Relaxed structures from a DFT study of an ordered monolayer of the thiol C6H6S (R-SH → RS* + ½ H2, R = phenyl) on bare Cu(110)

They can include metastable forms, forms that only their symmetry keeps from distorting, and reference structures, such as a clean host or a free molecule. Many lattices were held, and may come from another functional. Learned potentials proposed many of the starting structures, and made any amorphous part.

A slab (12 C, 30 Cu, 10 H and 2 S atoms), relaxed in rev-vdW-DF2 with the first 10 atoms held:
54
Lattice="2.5175 7.1206 0 -5.035 3.5603 0 0 0 30" pbc="T T F"
Cu -1.259 1.78 1
Cu -3.776 5.34 1
Cu -1.259 5.34 1
Cu 1.259 5.34 1
Cu -1.259 8.901 1
Cu 0 0 2.259
Cu -2.518 3.56 2.259
Cu 0 3.56 2.259
Cu -2.517 7.121 2.259
Cu 0 7.121 2.259
Cu 1.257 5.335 3.512
Cu -1.26 8.91 3.54
Cu -1.263 1.784 3.566
Cu -3.774 5.338 3.559
Cu -1.251 5.333 3.568
Cu -5.014 3.588 4.85
Cu -2.533 7.095 4.839
Cu -0.001 7.138 4.836
Cu -0.014 3.534 4.869
Cu -2.503 3.57 4.884
Cu 1.235 5.367 5.953
Cu -1.242 8.851 6.06
Cu -1.211 1.768 6.203
Cu -1.302 5.397 6.201
Cu -3.774 5.314 6.252
Cu -2.495 3.515 7.443
Cu 0.004 3.674 7.399
Cu -2.529 7.178 7.425
Cu -2.507 10.525 7.378
Cu 0.013 7.119 7.547
S 1.217 5.267 8.664
H 0.314 1.349 8.951
S -0.114 8.952 8.984
C -0.014 1.544 9.982
C -1.354 1.851 10.242
H -1.152 5.938 10.179
C 0.914 5.357 10.432
H -3.078 4.785 10.782
C -0.352 5.733 10.896
H -2.098 8.368 10.943
C -4.113 5.053 11.014
C -3.079 8.657 11.328
C -1.74 2.147 11.559
H -2.78 2.404 11.775
C 0.531 1.771 12.325
C -0.566 5.863 12.269
C -0.798 2.108 12.589
H -1.552 6.167 12.629
C 1.729 5.237 12.698
H -3.776 5.288 13.138
C 0.473 5.622 13.171
H -2.487 8.61 13.4
H -1.111 2.34 13.611
H 0.303 5.737 14.244

A slab (12 C, 30 Cu, 10 H and 2 S atoms), relaxed in rev-vdW-DF2 with the first 10 atoms held:
54
Lattice="-7.5525 7.1206 0 -2.5175 -3.5603 0 0 0 30" pbc="T T F"
Cu -3.776 -1.78 1
Cu -1.259 -1.78 1
Cu -6.294 1.78 1
Cu -3.776 1.78 1
Cu -6.294 5.34 1
Cu -5.035 0 2.259
Cu -2.518 0 2.259
Cu 0 0 2.259
Cu -7.553 3.56 2.259
Cu -5.035 3.56 2.259
Cu -1.26 -1.781 3.545
Cu -3.773 1.778 3.548
Cu -6.29 5.335 3.54
Cu -3.782 -1.768 3.561
Cu -6.295 1.783 3.553
Cu -0.009 0.002 4.802
Cu -5.032 3.566 4.84
Cu -5.034 0.006 4.864
Cu -2.522 0.005 4.859
Cu -7.546 3.562 4.855
Cu -3.786 -1.788 6.131
Cu -1.272 -1.789 6.134
Cu -6.286 1.786 6.141
Cu -3.783 1.816 6.122
Cu -6.285 5.368 6.061
Cu -7.563 7.1 7.281
Cu -5.054 -0.017 7.436
Cu -2.517 -0.011 7.407
Cu -5.024 3.568 7.397
Cu -7.592 3.56 7.464
S -6.233 4.632 8.97
H -2.974 -2.411 9.159
S -3.771 0.46 9.227
C -3.217 -2.131 10.193
C -3.628 -0.821 10.461
H -3.971 3.708 10.601
C -6.131 3.854 10.576
H -8.272 3.904 10.822
H -7.881 6.576 10.975
C -0.615 0.484 11.213
C -4.897 3.547 11.159
C -7.319 3.657 11.29
C -3.92 -0.46 11.785
H -4.233 0.563 12.006
C -3.412 -2.711 12.533
C -4.867 3.047 12.462
C -7.278 3.142 12.585
C -3.799 -1.399 12.812
H -3.902 2.816 12.918
H -8.213 2.968 13.124
C -6.049 2.839 13.176
H -0.83 0.105 13.33
H -4.011 -1.095 13.841
H -6.013 2.433 14.19

A slab (12 C, 30 Cu, 10 H and 2 S atoms), relaxed in rev-vdW-DF2 with the first 10 atoms held:
54
Lattice="-7.5525 7.1206 0 -2.5175 -3.5603 0 0 0 30" pbc="T T F"
Cu -3.776 -1.78 1
Cu -1.259 -1.78 1
Cu -6.294 1.78 1
Cu -3.776 1.78 1
Cu -6.294 5.34 1
Cu -5.035 0 2.259
Cu -2.518 0 2.259
Cu 0 0 2.259
Cu -7.553 3.56 2.259
Cu -5.035 3.56 2.259
Cu -1.26 -1.781 3.546
Cu -3.772 1.778 3.547
Cu -6.29 5.336 3.539
Cu -3.781 -1.769 3.563
Cu -6.295 1.783 3.553
Cu -0.009 0.001 4.805
Cu -5.031 3.567 4.839
Cu -5.032 0.006 4.864
Cu -2.522 0.004 4.858
Cu -7.545 3.562 4.857
Cu -3.784 -1.791 6.135
Cu -1.272 -1.792 6.137
Cu -6.284 1.789 6.139
Cu -3.782 1.821 6.119
Cu -6.285 5.367 6.056
Cu -7.56 7.096 7.29
Cu -5.054 -0.013 7.432
Cu -2.513 -0.015 7.404
Cu -5.026 3.576 7.398
Cu -7.596 3.549 7.48
S -6.233 4.681 8.947
H -3.098 -2.389 9.226
S -3.764 0.522 9.203
C -3.26 -2.046 10.256
C -3.607 -0.709 10.484
H -6.465 0.26 10.583
C -6.107 3.991 10.593
H -8.245 4.084 10.881
H -0.373 -0.427 11.121
C -4.864 3.701 11.167
C -3.136 -2.938 11.319
C -7.283 3.849 11.34
C -3.81 -0.273 11.801
H -4.069 0.773 11.984
C -4.813 3.273 12.496
C -3.33 -2.499 12.632
C -7.221 3.412 12.662
C -3.663 -1.164 12.867
H -3.841 3.057 12.946
C -5.983 3.125 13.244
H -8.146 3.288 13.232
H -0.721 0.357 13.462
H -3.81 -0.805 13.89
H -5.931 2.781 14.28

A slab (6 C, 18 Cu, 5 H and 1 S atoms), relaxed in rev-vdW-DF2 with the first 6 atoms held:
30
Lattice="-5.035 3.5603 0 -2.5175 -3.5603 0 0 0 30" pbc="T T F"
Cu -3.776 -1.78 1
Cu -1.259 -1.78 1
Cu -3.776 1.78 1
Cu -5.035 0 2.259
Cu -2.518 0 2.259
Cu 0 0 2.259
Cu -6.293 1.777 3.542
Cu -3.777 1.783 3.549
Cu -3.777 -1.783 3.551
Cu -2.517 -3.559 4.84
Cu -5.035 -0.003 4.843
Cu -2.518 -0.004 4.833
Cu -3.784 -1.775 6.145
Cu -1.259 -1.77 6.089
Cu -3.763 1.766 6.116
Cu -2.502 -0.002 7.353
Cu -5.028 0.051 7.396
Cu -5.04 3.546 7.369
H -3.221 -1.448 8.926
S -6.327 -0.092 9.254
C -2.518 -1.183 9.729
C -1.546 -2.118 10.121
H -3.464 0.714 10.12
C -2.705 0 10.45
C -5.849 1.687 11.29
C -1.941 0.257 11.59
H -5.12 0.95 11.635
C -1.011 -0.695 12.016
H -2.072 1.191 12.142
H -0.418 -0.515 12.916

A slab (6 C, 18 Cu, 5 H and 1 S atoms), relaxed in rev-vdW-DF2 with the first 6 atoms held:
30
Lattice="-5.035 3.5603 0 -2.5175 -3.5603 0 0 0 30" pbc="T T F"
Cu -3.776 -1.78 1
Cu -1.259 -1.78 1
Cu -3.776 1.78 1
Cu -5.035 0 2.259
Cu -2.518 0 2.259
Cu 0 0 2.259
Cu -1.258 -1.774 3.542
Cu -3.775 -1.786 3.564
Cu -3.779 1.778 3.55
Cu -2.511 -3.546 4.841
Cu -5.037 -0.008 4.825
Cu -2.529 -0.006 4.852
Cu -3.826 -1.821 6.135
Cu -6.252 1.825 6.065
Cu -3.772 1.772 6.178
Cu -5.049 0.031 7.31
Cu -2.501 -3.494 7.411
Cu -2.569 -0.123 7.462
S -2.188 -1.838 8.972
H -5.126 -1.299 9.108
C -4.802 -1.795 10.033
C -3.453 -2.121 10.212
H -4.285 1.688 10.828
C -3.232 1.449 11.008
C -3.056 -2.753 11.4
H -7.039 0.553 11.55
C -2.836 0.808 12.184
C -1.487 0.496 12.377
H -3.577 0.535 12.94
H -1.166 -0.008 13.292

A slab (12 C, 42 Cu, 10 H and 2 S atoms), relaxed in rev-vdW-DF2 with the first 14 atoms held:
66
Lattice="-7.5525 3.5603 0 -2.5175 -7.1206 0 0 0 30" pbc="T T F"
Cu -3.776 -5.34 1
Cu -8.811 -1.78 1
Cu -6.294 -1.78 1
Cu -3.776 -1.78 1
Cu -1.259 -1.78 1
Cu -6.294 1.78 1
Cu -3.776 1.78 1
Cu -7.552 -3.56 2.259
Cu -5.035 -3.56 2.259
Cu -2.517 -3.56 2.259
Cu -7.552 0 2.259
Cu -5.035 0 2.259
Cu -2.517 0 2.259
Cu 0 0 2.259
Cu -3.774 -5.348 3.542
Cu -8.806 -1.784 3.549
Cu -3.781 -1.769 3.542
Cu -3.775 1.779 3.544
Cu -6.299 -1.774 3.553
Cu -1.252 -1.778 3.555
Cu -6.294 1.774 3.553
Cu -7.554 -3.571 4.85
Cu -2.519 -3.555 4.79
Cu -5.033 -3.549 4.833
Cu -2.512 -0.011 4.839
Cu -7.558 0.005 4.875
Cu -5.038 0.008 4.864
Cu -7.541 3.549 4.858
Cu -3.772 -5.339 6.08
Cu -8.799 -1.796 6.13
Cu -6.291 -1.757 6.108
Cu -3.772 -1.76 6.137
Cu -1.251 -1.778 6.141
Cu -3.779 1.757 6.103
Cu -6.312 1.775 6.177
Cu -5.003 -3.596 7.345
Cu -2.531 -3.565 7.251
Cu -2.51 -7.048 7.434
Cu -7.556 -3.586 7.372
Cu -5.008 0.01 7.418
Cu -2.505 0.041 7.38
Cu -7.607 -0.014 7.455
S -6.247 -3.483 9.227
H -2.713 -4.55 9.307
S -1.292 -0.191 9.281
C -6.219 -1.741 9.488
H -4.055 -1.548 9.472
C -5.007 -1.015 9.519
C -7.437 -1.047 9.621
H -8.362 -1.622 9.664
C -5.023 0.385 9.711
C -7.448 0.35 9.802
H -4.082 0.926 9.831
C -6.243 1.066 9.855
H -8.389 0.876 9.976
H -6.254 2.147 10.003
C -3.247 -4.729 10.25
C -3.894 -5.956 10.435
H -2.799 -2.783 11.064
C -3.311 -3.736 11.226
C -2.1 0.955 11.622
H -2.604 -0.003 11.783
C -4.042 -3.944 12.397
C -4.697 -5.163 12.588
H -4.101 -3.161 13.155
H -5.275 -5.339 13.498

A slab (12 C, 42 Cu, 10 H and 2 S atoms), relaxed in rev-vdW-DF2 with the first 14 atoms held:
66
Lattice="7.5525 7.1206 0 -5.035 3.5603 0 0 0 30" pbc="T T F"
Cu -1.259 1.78 1
Cu 1.259 1.78 1
Cu -1.259 5.34 1
Cu 1.259 5.34 1
Cu 3.776 5.34 1
Cu 1.259 8.901 1
Cu 3.776 8.901 1
Cu 0 0 2.259
Cu -2.517 3.56 2.259
Cu 0 3.56 2.259
Cu 2.518 3.56 2.259
Cu 0 7.121 2.259
Cu 2.517 7.121 2.259
Cu 5.035 7.121 2.259
Cu -1.261 1.771 3.544
Cu 1.257 1.781 3.546
Cu -1.254 5.342 3.546
Cu 1.261 5.345 3.556
Cu 3.779 5.343 3.552
Cu 1.257 8.9 3.578
Cu 3.774 8.894 3.559
Cu -2.528 3.557 4.833
Cu 0.006 3.562 4.84
Cu 2.529 3.558 4.832
Cu -0.001 7.125 4.873
Cu 2.53 7.123 4.883
Cu 5.031 7.123 4.866
Cu 7.539 7.111 4.863
Cu -1.269 1.814 6.101
Cu 1.261 1.771 6.116
Cu -1.245 5.333 6.127
Cu 1.27 5.348 6.105
Cu 3.796 5.337 6.177
Cu 1.259 8.884 6.2
Cu 3.741 8.924 6.176
Cu 2.556 3.532 7.343
Cu -2.511 3.595 7.349
Cu -0.013 0.093 7.418
Cu -0.014 3.546 7.382
Cu 0.001 7.085 7.434
Cu 2.519 7.109 7.436
Cu 5.013 7.159 7.382
H -3.253 2.343 8.922
S 1.325 3.821 9.185
S 6.206 7.244 9.281
C 1.271 5.555 9.527
H -0.893 5.607 9.601
H 3.428 5.842 9.555
C -2.531 2.626 9.706
C 0.025 6.171 9.777
C 2.455 6.297 9.756
C -1.554 1.69 10.095
H -3.487 4.515 10.103
C -2.719 3.81 10.428
C -0.02 7.385 10.482
C 2.387 7.516 10.45
H 3.314 8.042 10.692
H 4.04 4.228 10.764
C 1.156 8.033 10.86
C -0.801 1.952 11.25
H 1.114 8.949 11.448
H -0.067 1.22 11.593
C -1.939 4.076 11.555
C -0.989 3.136 11.966
H -2.076 5.006 12.112
H -0.384 3.324 12.856

A slab (12 C, 42 Cu, 10 H and 2 S atoms), relaxed in rev-vdW-DF2 with the first 14 atoms held:
66
Lattice="7.5525 7.1206 0 -5.035 3.5603 0 0 0 30" pbc="T T F"
Cu -1.259 1.78 1
Cu 1.259 1.78 1
Cu -1.259 5.34 1
Cu 1.259 5.34 1
Cu 3.776 5.34 1
Cu 1.259 8.901 1
Cu 3.776 8.901 1
Cu 0 0 2.259
Cu -2.517 3.56 2.259
Cu 0 3.56 2.259
Cu 2.518 3.56 2.259
Cu 0 7.121 2.259
Cu 2.517 7.121 2.259
Cu 5.035 7.121 2.259
Cu -1.256 1.771 3.547
Cu 1.262 1.769 3.555
Cu -1.255 5.34 3.551
Cu 3.776 5.347 3.559
Cu 1.257 5.351 3.567
Cu 1.254 8.897 3.552
Cu 3.774 8.9 3.551
Cu -2.505 3.54 4.841
Cu 0.001 3.552 4.844
Cu 2.527 3.562 4.837
Cu -0.007 7.136 4.869
Cu 2.506 7.128 4.867
Cu 5.028 7.124 4.86
Cu 2.523 10.672 4.857
Cu -1.246 1.763 6.143
Cu 1.281 1.762 6.105
Cu 1.248 8.937 6.136
Cu 3.777 8.885 6.148
Cu -1.242 5.323 6.166
Cu 1.261 5.347 6.155
Cu 3.751 5.375 6.171
Cu 0.047 3.528 7.348
Cu 2.517 3.55 7.323
Cu 0.002 0.02 7.42
Cu -2.461 3.536 7.381
Cu -0.047 7.125 7.401
Cu 5.041 7.146 7.409
Cu 2.476 7.192 7.434
H 4.128 5.714 8.975
S -3.708 3.542 9.246
H -0.314 2.461 9.279
S 1.128 7.185 9.317
C 0.673 2.667 9.724
C 4.899 6.088 9.664
C 1.581 1.605 9.911
H 3.946 8.003 9.939
H 0.287 4.768 10.067
C 0.89 8.773 10.075
C 0.978 3.939 10.233
C 4.753 7.345 10.266
C -2.303 5.383 10.68
C 2.162 4.162 10.938
H -1.629 4.545 10.868
C 3.025 3.091 11.185
C 1.692 9.146 11.162
H 2.4 5.165 11.298
C 5.612 7.74 11.295
H 2.455 8.458 11.532
H -2.044 1.61 11.744
H -1.092 6.805 11.758
C 6.574 6.841 11.759
H 7.231 7.121 12.586
